MACE-MPA-0 (machine-learned potential) run on AgCu in P21/m, +0.75% uniaxial strain along [001] finished: E_strain = 0.202 meV atom⁻¹, uniaxial stress (+ tensile, − compressive) = 0.565 GPa
DFT-PBEsol run on Pb6SSeTe4 in Cm, -2% biaxial strain in the (100) plane finished: E_strain = 11.26 meV atom⁻¹, avg. in-plane stress (+ = tension) = -3.035 GPa
MACE-MPA-0 (machine-learned potential) run on Ba2CdN2 in I4/mmm, +1% uniaxial strain along [110], other dimensions held finished: E_strain = 0.456 meV atom⁻¹, uniaxial stress (+ tensile, − compressive) = 0.589 GPa
DFT (r2SCAN) run on tetragonal S₂Si in No. 122, [110], [001] shear strain component = +2.4% finished: E_strain = 1.459 meV atom⁻¹, τ = 0.872 GPa
PET-MAD-S 1.6 (machine-learned potential) run on YPd6Sb in P4/mmm, +1.2% uniaxial strain along [001] finished: E_strain = 0.920 meV atom⁻¹, uniaxial stress (+ tensile, − compressive) = 1.460 GPa
DFT-PBEsol run on LuZnPO in R-3m, +1.2% uniaxial strain along [0001] finished: E_strain = 1.172 meV atom⁻¹, uniaxial stress (+ tensile, − compressive) = 2.090 GPa
PET-OMAD-S (machine-learned potential) run on S₄V₅ in No. 87, uniaxial ε_[001] = +1%, ε⊥ = 0 finished: E_strain = 1.139 meV atom⁻¹, uniaxial stress (+ tensile, − compressive) = 2.631 GPa
CHGNet 0.3.0 (machine-learned potential) run on AgAlGeO₄ in No. 82, (001) biaxial strain, ε∥ = +2.4%, ε⊥ = 0 finished: E_strain = 5.773 meV atom⁻¹, avg. in-plane stress (+ = tension) = 2.499 GPa